Relaxed structures from a DFT study of N on Se's site at the Se core of the 30° Shockley partial in ZnSe (F-43m)

They can include metastable forms and reference structures, such as a clean host or a free molecule. Learned potentials proposed many of the starting structures, and made any amorphous part.

The defect in the dipole's cell (NSe287Zn288, charge +3), relaxed in r2SCAN:
576
Lattice="21.4935 -19.6491 0.9503 20.2659 19.6491 -1.1305 0 0 16.0278" pbc="T T T"
Se 11.011 9.378 -0.528
Zn 27.263 10.273 -0.533
Se 27.304 12.706 -0.497
Se 15.695 6.106 -0.369
Se 22.67 6.123 -0.351
Zn 24.966 6.969 -0.417
Se 17.987 9.375 -0.376
Se 24.959 9.412 -0.437
Zn 13.338 10.191 -0.432
Zn 20.303 10.19 -0.377
Se 20.301 12.644 -0.356
Se 13.36 12.659 -0.433
Zn 15.691 13.464 -0.363
Zn 22.612 13.454 -0.39
Zn 22.726 3.676 -0.27
Zn 18.015 6.923 -0.341
Se 22.638 15.909 -0.318
Zn 18.08 16.758 -0.271
Se 25.24 -0.434 -0.077
Zn 20.585 0.396 -0.103
Zn 27.489 0.455 -0.101
Se 11.49 -0.609 -0.009
Zn 25.423 -2.891 0.117
Se 30.207 -3.631 0.23
Se 13.892 -6.953 0.311
Se 27.868 -6.958 0.251
Zn 30.188 -6.13 0.326
Zn 11.104 -3.177 0.307
Zn 9.316 -5.844 0.505
N 9.3 -3.891 0.494
Zn 32.561 -2.914 0.573
Se 37.24 -3.72 0.659
Zn 4.682 -2.963 0.754
Se 39.706 -0.428 0.811
Se 4.65 -0.472 0.902
Se 32.78 -0.419 0.856
Zn 37.421 0.415 0.856
Zn 2.417 0.453 0.976
Se 37.592 2.864 1.055
Zn 5.12 3.675 1.228
Zn 33.088 3.792 1.199
Se 33.069 6.209 1.265
Zn 30.747 0.663 1.401
Se 30.76 3.028 1.449
Zn 7.514 6.916 1.431
Se 9.955 2.805 1.515
Zn 28.416 7.025 1.451
Se 28.409 9.452 1.46
Zn 26.084 13.477 1.483
Zn 12.272 3.667 1.64
Se 12.205 6.117 1.555
Se 26.136 6.152 1.583
Zn 14.531 6.931 1.625
Se 14.51 9.388 1.58
Se 21.475 9.388 1.622
Zn 16.834 10.197 1.626
Zn 23.784 10.21 1.569
Se 16.845 12.656 1.641
Se 23.781 12.657 1.595
Se 8.163 -0.688 1.705
Se 16.961 2.849 1.731
Se 23.897 2.848 1.741
Zn 19.269 3.67 1.749
Zn 26.163 3.716 1.658
Se 19.195 6.118 1.667
Zn 21.503 6.94 1.651
Zn 19.166 13.471 1.655
Se 19.215 15.93 1.726
Zn 21.532 16.758 1.704
Se 14.848 -0.428 1.923
Se 21.766 -0.427 1.914
Se 28.709 -0.414 1.928
Zn 10.378 0.414 1.869
Zn 17.141 0.403 1.903
Zn 24.055 0.404 1.906
Se 24.259 -16.768 2.12
Zn 19.644 -15.944 2.134
Se 19.605 -3.687 2.071
Se 26.636 -3.682 2.143
Zn 8.373 -3.278 2.086
Zn 14.913 -2.884 2.087
Zn 21.915 -2.879 2.071
Se 19.705 -13.495 2.207
Se 26.67 -13.523 2.248
Zn 22.024 -12.675 2.195
Se 22.044 -10.221 2.21
Zn 17.412 -9.395 2.24
Zn 24.363 -9.412 2.232
Se 24.354 -6.952 2.189
Se 17.374 -6.947 2.208
Zn 26.675 -6.154 2.237
Zn 19.684 -6.14 2.166
Se 12.619 -3.718 2.208
Zn 28.961 -2.899 2.189
Zn 15.123 -12.642 2.286
Se 29.025 -10.262 2.331
Se 15.1 -10.206 2.315
Zn 12.721 -6.156 2.333
Zn 10.441 -9.352 2.449
Zn 31.343 -9.431 2.41
Se 31.359 -6.951 2.351
Se 10.407 -6.916 2.462
Zn 33.695 -6.174 2.516
Se 33.744 -3.696 2.58
Se 5.942 -3.73 2.662
Zn 36.098 -2.899 2.669
Zn 5.968 0.413 2.747
Zn 40.844 0.421 2.84
Se 36.254 -0.433 2.852
Zn 34.004 0.462 2.883
Se 1.368 -0.428 2.987
Zn 36.485 3.719 3.074
Se 6.359 2.802 3.196
Se 34.162 2.889 3.182
Zn 31.907 7.035 3.277
Se 8.692 6.072 3.444
Se 29.593 6.232 3.441
Zn 8.729 3.599 3.465
Zn 29.558 3.822 3.467
Zn 11.013 6.926 3.539
Se 11.015 9.395 3.479
Zn 27.245 10.259 3.471
Se 27.239 12.696 3.496
Se 15.712 6.126 3.637
Zn 24.967 6.969 3.591
Se 18.005 9.393 3.63
Se 24.947 9.411 3.57
Zn 13.344 10.201 3.575
Zn 20.321 10.211 3.627
Se 13.365 12.669 3.575
Se 20.332 12.667 3.647
Zn 15.696 13.47 3.646
Zn 22.647 13.49 3.605
Se 13.47 2.853 3.663
Se 27.336 2.884 3.666
Zn 15.789 3.674 3.719
Zn 22.735 3.682 3.739
Se 22.672 6.127 3.657
Zn 18.031 6.939 3.665
Se 22.729 15.948 3.664
Zn 18.088 16.759 3.743
Se 20.443 2.849 3.763
Se 11.375 -0.458 3.924
Se 18.313 -0.423 3.909
Se 25.238 -0.432 3.928
Zn 13.668 0.411 3.897
Zn 20.607 0.402 3.908
Zn 27.487 0.458 3.905
Se 20.781 -16.778 4.131
Zn 23.103 -15.943 4.126
Se 16.112 -3.684 4.097
Se 23.106 -3.689 4.09
Zn 18.421 -2.876 4.061
Zn 25.42 -2.89 4.123
Se 23.178 -13.493 4.198
Zn 18.566 -12.666 4.221
Zn 25.501 -12.679 4.237
Se 18.566 -10.216 4.241
Se 25.534 -10.221 4.242
Zn 20.882 -9.405 4.214
Se 20.855 -6.95 4.176
Zn 16.206 -6.134 4.21
Zn 23.171 -6.148 4.183
Se 30.209 -3.625 4.237
Zn 11.511 -2.931 4.229
Se 16.249 -13.486 4.28
Zn 13.936 -9.398 4.326
Zn 27.859 -9.415 4.314
Se 13.906 -6.959 4.314
Se 27.868 -6.943 4.258
Zn 30.19 -6.123 4.334
Se 11.616 -10.183 4.433
Se 9.194 -3.636 4.422
Zn 9.275 -6.099 4.484
Zn 32.563 -2.91 4.582
Se 37.247 -3.715 4.67
Zn 4.797 -2.899 4.686
Se 4.951 -0.424 4.829
Se 39.714 -0.429 4.839
Se 32.78 -0.416 4.865
Zn 2.63 0.412 4.933
Zn 37.428 0.418 4.874
Se 37.598 2.866 5.066
Zn 5.132 3.677 5.173
Zn 33.087 3.799 5.204
Se 33.065 6.218 5.263
Zn 30.745 0.665 5.406
Zn 7.51 6.945 5.408
Se 9.939 2.83 5.518
Se 30.76 3.031 5.453
Zn 28.415 7.023 5.456
Se 28.408 9.452 5.462
Zn 26.094 13.484 5.514
Zn 12.257 3.68 5.617
Se 12.208 6.132 5.559
Se 26.135 6.152 5.591
Zn 14.535 6.94 5.624
Se 14.518 9.398 5.585
Se 21.476 9.396 5.63
Zn 16.842 10.207 5.63
Zn 23.783 10.22 5.578
Se 16.861 12.667 5.646
Se 23.785 12.67 5.605
Se 16.968 2.857 5.74
Zn 26.164 3.716 5.666
Se 19.198 6.125 5.676
Zn 21.505 6.946 5.658
Zn 19.184 13.483 5.656
Se 19.258 15.943 5.726
Zn 21.587 16.77 5.687
Se 23.899 2.849 5.752
Zn 19.276 3.675 5.755
Se 14.855 -0.421 5.9
Se 21.773 -0.428 5.928
Se 28.708 -0.413 5.934
Zn 10.287 0.407 5.882
Zn 17.147 0.41 5.887
Zn 24.06 0.404 5.916
Se 24.292 -16.785 6.104
Zn 19.653 -15.946 6.147
Se 19.599 -3.685 6.079
Zn 14.968 -2.875 6.106
Zn 21.912 -2.881 6.079
Se 19.709 -13.496 6.218
Se 26.677 -13.515 6.228
Zn 22.028 -12.674 6.207
Se 22.046 -10.221 6.219
Zn 17.409 -9.391 6.247
Zn 24.366 -9.413 6.242
Se 24.355 -6.952 6.197
Se 17.37 -6.942 6.217
Zn 26.676 -6.154 6.25
Zn 19.683 -6.138 6.175
Se 12.68 -3.709 6.237
Se 26.636 -3.682 6.15
Zn 28.96 -2.898 6.196
Zn 15.121 -12.636 6.295
Se 15.094 -10.198 6.327
Se 29.025 -10.24 6.33
Zn 12.74 -6.154 6.316
Zn 10.453 -9.388 6.45
Zn 31.347 -9.422 6.418
Se 31.361 -6.944 6.359
Se 10.429 -6.948 6.466
Zn 33.699 -6.17 6.525
Se 33.747 -3.693 6.588
Zn 8.146 -2.879 6.568
Se 5.853 -3.709 6.719
Zn 36.102 -2.898 6.678
Zn 40.928 0.411 6.828
Se 8.228 -0.441 6.904
Se 36.251 -0.432 6.86
Zn 6.013 0.492 6.871
Zn 34.002 0.467 6.891
Se 1.486 -0.416 6.955
Zn 36.486 3.719 7.081
Se 6.298 2.905 7.203
Se 34.161 2.894 7.187
Zn 31.91 7.026 7.284
Zn 8.665 3.69 7.42
Se 8.68 6.136 7.433
Se 29.593 6.228 7.445
Zn 29.558 3.819 7.472
Zn 11.017 6.931 7.545
Se 11.02 9.399 7.488
Zn 27.239 10.234 7.481
Se 27.234 12.674 7.512
Se 13.473 2.869 7.648
Se 15.707 6.132 7.643
Zn 24.961 6.961 7.599
Se 18 9.394 7.638
Se 24.938 9.404 7.578
Zn 13.347 10.203 7.581
Zn 20.316 10.21 7.636
Se 13.37 12.671 7.582
Zn 22.643 13.484 7.619
Se 27.337 2.88 7.673
Zn 15.794 3.687 7.722
Zn 22.73 3.677 7.748
Se 22.667 6.123 7.665
Zn 18.028 6.942 7.671
Se 20.328 12.666 7.657
Zn 15.703 13.472 7.651
Se 22.7 15.945 7.695
Zn 18.109 16.76 7.739
Se 20.436 2.846 7.775
Se 11.523 -0.467 7.91
Se 18.304 -0.424 7.91
Se 25.24 -0.434 7.938
Zn 20.603 0.4 7.916
Zn 13.745 0.453 7.886
Zn 27.488 0.455 7.913
Se 20.809 -16.784 8.133
Zn 23.135 -15.959 8.118
Se 16.118 -3.683 8.132
Se 23.105 -3.691 8.097
Zn 18.43 -2.877 8.079
Zn 25.42 -2.892 8.131
Se 23.193 -13.506 8.201
Zn 18.565 -12.666 8.227
Zn 25.518 -12.693 8.236
Se 18.564 -10.217 8.246
Se 25.54 -10.232 8.249
Zn 20.881 -9.406 8.221
Se 20.855 -6.952 8.183
Zn 16.201 -6.136 8.22
Zn 23.172 -6.15 8.191
Se 30.207 -3.628 8.245
Se 16.248 -13.487 8.286
Zn 13.931 -9.382 8.338
Zn 27.865 -9.429 8.331
Se 27.869 -6.952 8.269
Se 13.889 -6.935 8.332
Zn 30.189 -6.126 8.344
Zn 11.547 -2.897 8.253
Se 11.618 -10.192 8.444
Zn 9.287 -6.207 8.506
Se 9.282 -3.768 8.54
Zn 32.561 -2.912 8.588
Se 37.262 -3.713 8.673
Zn 4.745 -2.895 8.754
Se 39.741 -0.426 8.815
Se 4.956 -0.416 8.93
Se 32.776 -0.417 8.868
Zn 9.493 0.361 8.934
Zn 37.448 0.415 8.867
Zn 2.617 0.412 8.989
Se 37.607 2.864 9.068
Zn 5.117 3.704 9.2
Zn 33.085 3.798 9.211
Se 33.063 6.217 9.274
Zn 30.743 0.665 9.414
Se 9.819 2.774 9.419
Zn 7.527 6.911 9.45
Se 30.759 3.03 9.461
Zn 28.414 7.008 9.463
Se 28.407 9.435 9.469
Zn 26.096 13.466 9.54
Zn 12.173 3.59 9.57
Se 12.172 6.064 9.563
Se 26.132 6.142 9.596
Zn 14.498 6.906 9.629
Se 14.501 9.37 9.593
Se 21.468 9.388 9.638
Zn 16.826 10.189 9.639
Zn 23.777 10.211 9.589
Se 23.782 12.665 9.615
Zn 26.162 3.708 9.672
Se 19.186 6.116 9.683
Zn 21.496 6.937 9.667
Se 16.849 12.651 9.654
Zn 19.171 13.471 9.666
Se 19.24 15.932 9.74
Zn 21.564 16.759 9.72
Se 16.944 2.845 9.752
Se 23.896 2.842 9.758
Zn 19.26 3.667 9.766
Se 14.859 -0.453 9.9
Se 21.768 -0.432 9.936
Se 28.707 -0.415 9.942
Zn 17.166 0.399 9.902
Zn 24.056 0.399 9.924
Se 24.288 -16.784 10.13
Zn 19.664 -15.951 10.144
Se 19.604 -3.69 10.092
Zn 21.916 -2.884 10.088
Se 19.713 -13.501 10.219
Zn 22.033 -12.682 10.206
Se 22.047 -10.227 10.223
Zn 24.367 -9.419 10.246
Se 24.355 -6.957 10.203
Se 17.371 -6.947 10.222
Zn 19.684 -6.143 10.182
Se 26.636 -3.685 10.157
Zn 14.955 -2.921 10.152
Zn 28.96 -2.9 10.203
Se 26.677 -13.503 10.259
Zn 15.118 -12.638 10.299
Se 15.093 -10.2 10.329
Zn 17.408 -9.396 10.253
Zn 26.675 -6.157 10.256
Zn 12.726 -6.128 10.347
Se 12.636 -3.668 10.317
Se 29.029 -10.265 10.352
Zn 31.346 -9.433 10.429
Se 31.36 -6.953 10.367
Zn 10.46 -9.42 10.475
Se 10.434 -6.984 10.507
Zn 33.697 -6.175 10.53
Se 33.746 -3.697 10.592
Zn 8.223 -3.053 10.638
Se 5.877 -3.715 10.737
Zn 36.101 -2.9 10.676
Se 36.252 -0.433 10.85
Zn 40.894 0.413 10.834
Zn 34.003 0.464 10.889
Se 8.648 -0.614 10.99
Se 1.441 -0.426 10.97
Zn 5.798 0.53 11.003
Zn 36.487 3.718 11.081
Se 6.306 2.861 11.233
Se 34.162 2.891 11.191
Zn 31.908 7.023 11.3
Zn 8.709 3.52 11.468
Zn 29.557 3.816 11.482
Se 8.689 6.011 11.464
Se 29.591 6.225 11.456
Se 11.009 9.361 11.494
Zn 27.224 10.197 11.488
Se 27.203 12.625 11.532
Se 15.679 6.106 11.65
Zn 11.001 6.887 11.555
Zn 24.953 6.941 11.604
Se 17.986 9.375 11.646
Se 24.923 9.379 11.584
Zn 13.334 10.182 11.588
Zn 20.305 10.195 11.644
Se 13.358 12.653 11.588
Zn 22.631 13.47 11.632
Se 13.371 2.84 11.668
Se 27.335 2.878 11.681
Zn 15.741 3.664 11.727
Se 22.657 6.11 11.671
Zn 18.008 6.92 11.679
Se 20.316 12.652 11.665
Zn 15.689 13.46 11.656
Se 22.703 15.93 11.711
Zn 18.079 16.754 11.744
Se 20.429 2.836 11.778
Zn 22.724 3.667 11.753
Se 18.297 -0.433 11.929
Se 25.238 -0.436 11.946
Zn 20.599 0.391 11.926
Zn 13.977 0.541 11.871
Zn 27.486 0.454 11.921
Se 20.799 -16.785 12.144
Zn 23.122 -15.955 12.137
Se 23.108 -3.695 12.105
Zn 18.432 -2.885 12.091
Zn 25.422 -2.893 12.138
Se 10.789 -0.593 12.124
Se 23.186 -13.504 12.211
Zn 18.566 -12.669 12.228
Zn 20.881 -9.409 12.224
Se 20.855 -6.955 12.189
Zn 16.206 -6.155 12.231
Zn 23.172 -6.153 12.197
Se 16.122 -3.701 12.156
Se 16.247 -13.488 12.289
Zn 25.507 -12.686 12.257
Se 18.564 -10.22 12.251
Se 25.536 -10.228 12.26
Zn 13.929 -9.396 12.343
Zn 27.864 -9.429 12.338
Se 13.898 -6.953 12.329
Se 27.868 -6.954 12.275
Zn 30.189 -6.129 12.349
Se 30.208 -3.63 12.251
Zn 11.397 -3.026 12.363
Se 11.616 -10.198 12.475
Zn 9.27 -6.299 12.56
Zn 32.562 -2.913 12.592
Se 9.164 -3.879 12.71
Se 37.24 -3.724 12.678
Zn 4.773 -2.953 12.792
Se 39.703 -0.432 12.812
Se 32.78 -0.419 12.873
Zn 37.419 0.416 12.868
Se 4.882 -0.468 12.975
Zn 2.56 0.411 13
Se 37.596 2.864 13.074
Zn 33.087 3.793 13.218
Zn 5.115 3.684 13.252
Se 33.066 6.21 13.285
Zn 30.746 0.662 13.419
Zn 7.525 6.894 13.441
Se 30.759 3.027 13.469
Zn 28.412 7.01 13.475
Se 28.406 9.434 13.481
Se 9.87 2.711 13.581
Se 12.177 6.062 13.579
Se 26.131 6.143 13.605
Zn 14.502 6.903 13.65
Se 14.497 9.365 13.601
Se 21.458 9.371 13.645
Zn 16.821 10.183 13.647
Zn 23.767 10.185 13.601
Se 23.754 12.63 13.627
Zn 26.063 13.414 13.575
Se 16.929 2.832 13.743
Zn 12.192 3.599 13.701
Zn 26.161 3.708 13.681
Se 19.177 6.103 13.687
Zn 21.488 6.923 13.673
Se 16.839 12.645 13.66
Zn 19.159 13.465 13.672
Se 19.213 15.925 13.74
Zn 21.531 16.754 13.716
Se 23.895 2.842 13.764
Zn 19.248 3.654 13.765
Se 14.785 -0.457 13.91
Se 21.767 -0.433 13.944
Se 28.709 -0.415 13.949
Zn 17.117 0.385 13.907
Zn 24.056 0.4 13.931
Se 24.279 -16.791 14.141
Se 19.609 -3.692 14.1
Zn 14.902 -2.938 14.142
Zn 21.919 -2.885 14.094
Zn 19.65 -15.946 14.152
Se 19.707 -13.498 14.225
Zn 22.025 -12.676 14.213
Se 22.044 -10.223 14.23
Se 17.373 -6.952 14.235
Se 24.355 -6.956 14.211
Zn 19.684 -6.146 14.189
Se 26.637 -3.685 14.164
Zn 28.961 -2.9 14.21
Se 26.674 -13.519 14.264
Zn 15.12 -12.64 14.306
Se 29.028 -10.28 14.349
Se 15.095 -10.204 14.336
Zn 17.409 -9.4 14.26
Zn 24.364 -9.416 14.257
Zn 12.714 -6.166 14.331
Zn 26.675 -6.157 14.263
Se 12.601 -3.72 14.345
Zn 10.09 0.337 14.293
Zn 31.343 -9.441 14.43
Se 31.357 -6.96 14.372
Zn 10.451 -9.403 14.508
Zn 33.693 -6.179 14.536
Se 10.428 -6.978 14.569
Se 33.741 -3.701 14.599
Zn 36.095 -2.902 14.686
Se 5.853 -3.789 14.789
Zn 40.839 0.418 14.829
Se 36.25 -0.435 14.863
Zn 34 0.461 14.9
Zn 8.263 -3.338 14.995
Se 1.367 -0.429 14.961
Zn 5.835 0.452 15.042
Zn 36.482 3.717 15.09
Se 34.159 2.888 15.2
Se 8 -0.715 15.326
Se 6.295 2.841 15.256
Zn 31.911 7.02 15.31
Zn 8.681 3.602 15.51
Zn 29.559 3.816 15.489
Se 8.682 6.065 15.477
Se 29.593 6.225 15.465
Zn 11.009 6.908 15.563
Se 13.452 2.818 15.694
Se 27.336 2.88 15.688
Zn 15.771 3.656 15.742
Se 20.431 2.843 15.78
Se 18.28 -0.426 15.925
Zn 13.696 0.386 15.942
Se 20.784 -16.781 16.15
Zn 23.107 -15.947 16.143
Se 16.116 -3.691 16.137
Se 23.109 -3.691 16.113
Zn 18.423 -2.879 16.087
Se 23.181 -13.497 16.215
Zn 18.564 -12.668 16.237
Zn 20.88 -9.408 16.233
Se 20.857 -6.954 16.197
Zn 16.194 -6.146 16.236
Zn 23.172 -6.149 16.204
Se 16.247 -13.489 16.297
Zn 25.508 -12.694 16.266
Se 18.565 -10.219 16.26
Se 25.536 -10.234 16.266
Zn 27.864 -9.435 16.337
Zn 13.935 -9.39 16.351
Se 11.625 -10.203 16.486
